{"formula": "ZrSn2S3Se3", "sg": "P3m1, trigonal", "xc": "r2SCAN+D3(BJ)-ATM", "computed band gap [eV]": 0.86}
{"formula": "La2Y2Ge2O", "sg": "I4/mmm, tetragonal", "xc": "DFT-PBEsol", "remark": "without LO-TO splitting", "top optical phonon [cm-1]": 446}
{"formula": "CaCdO2", "sg": "R-3m, rhombohedral", "xc": "DFT (LDA)", "elastic Debye temperature [K]": 455.6}
{"formula": "ZrCuSn", "sg": "P6_3mc, hexagonal", "case": "+0.5% biaxial strain in the (0001) plane", "xc": "DFT (LDA)", "density of states within about 0.2 eV of the Fermi level [states/eV per atom]": 0.389}